Calculated properties

1. gaseous HfCl3(OH), name: trichloro(hydroxo)hafnium: binary-encounter-Bethe (BEB) theory on G0W0 levels//ωB97X-D3(BJ) (remark: not checked against measurements) maximum total electron-impact ionization cross section 15.9 Å², peak position of the electron-impact ionization cross section 72 eV
2. gaseous BrF3, name: bromine trifluoride: binary-encounter-Bethe (BEB) theory on G0W0 levels//ωB97X-D3(BJ) (remark: this method missed its lab check) maximum total electron-impact ionization cross section 7.13 Å²